[rev-vdW-DF2] AlCl* on Mo(321) (remark: this method missed its lab check on binding energies): harmonic free energy of adsorption at 10 Pa and 200 °C = -2.40 eV, harmonic free energy of adsorption at 10 Pa and 300 °C = -2.16 eV, harmonic free energy of adsorption at 10 Pa and 400 °C = -1.92 eV
[rev-vdW-DF2] Ru(EtCp)(dmpd) adsorbed on Ru(0001), dmpd: 2,4-dimethylpentadienyl (remark: this method missed its lab check on binding energies; an adsorbed state has a lower form, perhaps behind a barrier): harmonic free energy of adsorption at 10 Pa and 200 °C = -0.23 eV, harmonic free energy of adsorption at 10 Pa and 300 °C = 0.05 eV, harmonic free energy of adsorption at 10 Pa and 400 °C = 0.31 eV
[optB88-vdW//rev-vdW-DF2] Al/Ni-terminated NiAl(110) surface with adsorbed Al(CH3CH(CH2)CH3)2Cl (remark: the same calculation in rev-vdW-DF2 missed its lab check on binding energies): harmonic free energy of adsorption at 10 Pa and 200 °C = -0.25 eV, harmonic free energy of adsorption at 10 Pa and 300 °C = 0.05 eV, harmonic free energy of adsorption at 10 Pa and 400 °C = 0.34 eV
[rev-vdW-DF2] SiCl4 adsorbed on Co/Si-terminated CoSi2(110) (remark: this method missed its lab check on binding energies): harmonic free energy of adsorption at 10 Pa and 200 °C = 0.75 eV, harmonic free energy of adsorption at 10 Pa and 300 °C = 0.98 eV, harmonic free energy of adsorption at 10 Pa and 400 °C = 1.20 eV
[r²SCAN+rVV10//rev-vdW-DF2] Si-terminated IrSi(011) slab (axes b < a < c) carrying adsorbed CH2CO (remark: the same calculation in rev-vdW-DF2 missed its lab check on binding energies): harmonic free energy of adsorption at 10 Pa and 200 °C = -1.02 eV, harmonic free energy of adsorption at 10 Pa and 300 °C = -0.74 eV, harmonic free energy of adsorption at 10 Pa and 400 °C = -0.45 eV
[rev-vdW-DF2] adsorbed Al(CH3CH(CH2)CH3)Cl2 on the Al-terminated (100) facet of RuAl (remark: this method missed its lab check on binding energies): harmonic free energy of adsorption at 10 Pa and 200 °C = -0.92 eV, harmonic free energy of adsorption at 10 Pa and 300 °C = -0.63 eV, harmonic free energy of adsorption at 10 Pa and 400 °C = -0.34 eV
[optB88-vdW//rev-vdW-DF2] CH3OH bound to the (001) face of β-Mo2N terminated by both molybdenum and nitrogen (remark: the same calculation in rev-vdW-DF2 missed its lab check on binding energies): harmonic free energy of adsorption at 10 Pa and 200 °C = 0.17 eV, harmonic free energy of adsorption at 10 Pa and 300 °C = 0.41 eV, harmonic free energy of adsorption at 10 Pa and 400 °C = 0.64 eV
[rev-vdW-DF2] AlH(CH3)I on Al/Sc-terminated Al3Sc(111) (remark: this method missed its lab check on binding energies; some starts fell apart, so it may be short-lived): harmonic free energy of adsorption at 10 Pa and 200 °C = -0.59 eV, harmonic free energy of adsorption at 10 Pa and 300 °C = -0.32 eV, harmonic free energy of adsorption at 10 Pa and 400 °C = -0.06 eV
[r²SCAN+rVV10//rev-vdW-DF2] CH3CHCH2* on Ir(111) (remark: the same calculation in rev-vdW-DF2 missed its lab check on binding energies): harmonic free energy of adsorption at 10 Pa and 200 °C = -0.27 eV, harmonic free energy of adsorption at 10 Pa and 300 °C = 0.00 eV, harmonic free energy of adsorption at 10 Pa and 400 °C = 0.27 eV
[r²SCAN+rVV10//rev-vdW-DF2] MoCl3 adsorbed on Si-terminated Mo5Si3(110) (remark: the same calculation in rev-vdW-DF2 missed its lab check on binding energies): harmonic free energy of adsorption at 10 Pa and 200 °C = -3.30 eV, harmonic free energy of adsorption at 10 Pa and 300 °C = -3.00 eV, harmonic free energy of adsorption at 10 Pa and 400 °C = -2.71 eV
[r²SCAN+rVV10//rev-vdW-DF2] TaCp(CO)4 adsorbed on Al-terminated Al3Ta(110) (remark: the same calculation in rev-vdW-DF2 missed its lab check on binding energies): harmonic free energy of adsorption at 10 Pa and 200 °C = 0.49 eV, harmonic free energy of adsorption at 10 Pa and 300 °C = 0.79 eV, harmonic free energy of adsorption at 10 Pa and 400 °C = 1.09 eV
[rev-vdW-DF2] CH3CH(CH3)CH3 on Al/Ir-terminated IrAl(110) (remark: this method missed its lab check on binding energies): harmonic free energy of adsorption at 10 Pa and 200 °C = 0.61 eV, harmonic free energy of adsorption at 10 Pa and 300 °C = 0.84 eV, harmonic free energy of adsorption at 10 Pa and 400 °C = 1.06 eV